| crystal | system | theory | remark | result |
|---|---|---|---|---|
| gaseous cyclo[C(CCH)CHCHCHCHCH] | N<sub>2</sub> bath gas at 100 Pa, reactant at 10 Pa | unimolecular rate theory on ωB97M(2)//PBE0-D3(BJ) | the same calculation in ωB97M-V missed its lab check on main-group rates; faster routes may be missing | log10 of an upper bound on the total one-step unimolecular decomposition rate in s⁻¹ at 100 °C -49.3; log10 of an upper bound on the total one-step unimolecular decomposition rate in s⁻¹ at 200 °C -35.2; log10 of an upper bound on the total one-step unimolecular decomposition rate in s⁻¹ at 300 °C -26.0; log10 of an upper bound on the total one-step unimolecular decomposition rate in s⁻¹ at 400 °C -19.5 |
| amorphous InGaZnO<sub>4</sub> cooled from the melt at 270 K/ps | 96 O atoms, quenched structure 7, no defects | DFT-r2SCAN | not checked against measurements; a learned potential made the glass | initial-state ΔBE(O 1s), avg. of the 3 atoms bonded to 1 In + 2 Ga vs. avg. of all O 0.16 eV; average initial-state O 1s XPS chemical shift from the overall mean binding energy for the 6 atoms coordinated to 1 In, 2 Ga and 1 Zn 0.37 eV; average initial-state O 1s XPS chemical shift from the overall mean binding energy for the 13 atoms coordinated to 1 In, 1 Ga and 1 Zn -0.21 eV; average initial-state O 1s XPS chemical shift from the overall mean binding energy for the 8 atoms coordinated to 1 In, 1 Ga and 2 Zn 0.04 eV; initial-state ΔBE(O 1s), avg. of the 5 atoms bonded to 1 In + 3 Zn vs. avg. of all O -0.06 eV |
| cleavage of the Si–Si bond in the Si cluster model Si(OH)<sub>3</sub>-SiH<sub>3</sub> by aqueous OH⁻ | 3 extra explicit H2O, [etchant] = 1 M, associative pathway | PBE0-D3(BJ)/SMD//B3LYP-D4 | this method missed its lab check; the change with temperature is unreliable | log10 k (Eyring, per bond, k in s⁻¹, 80 °C, 1 M etchant) 4.7 |
| the aqueous equilibrium [Pd(NH3)2(H2O)2]²⁺ + NH3 ⇌ [Pd(NH3)3(H2O)]²⁺ + H2O | - | LC-ωPBE-D3(BJ)/SMD//B3LYP-D4 with no outer waters | the same calculation in ωB97M-V/SMD missed its lab check; the method's mean absolute error on like measurements is 8.8 log units | log K for binding at 25 °C 12.4 |
| gaseous BHMeCl | name: chloro(methyl)borane | ωB97X-D3(BJ) | - | ZPE correction 1.365 eV; lowest harmonic frequency 59 1/cm; highest harmonic frequency 3159 1/cm |
| bare Ru(10-10) following oxygen adsorption, 8.7 × 10¹⁴ cm⁻² O added | 0.92 nm² surface cell | r²SCAN+rVV10 | r2SCAN+rVV10's magnetism here may be an artefact | average Bader charge on added O atoms coordinated to 3 Ru -0.85 e; average O-Ru distance for added O with 3 bonded Ru neighbors 2.018 Å |
| gas-phase reaction Zr(OMe)3(OiPr) → ZrH(OMe)3 + Me2CO | - | ωB97M-V | - | transition-state imaginary wavenumber (magnitude) 144 1/cm; R<sub>TS</sub>(C-H) for bond breaking 2.087 Å; R<sub>TS</sub>(Zr-O) for bond breaking 2.321 Å; d<sub>TS</sub>(Zr-H), forming bond 1.933 Å |
| gaseous SiCl(SH) | name: chloro(sulfanyl)silicon | ωB97X-D3(BJ) | - | Hirshfeld atomic charge of Si 0.20 e; Hirshfeld atomic charge of Cl -0.14 e; Hirshfeld (stockholder) charge of the sulphanyl (SH) ligand -0.06 e |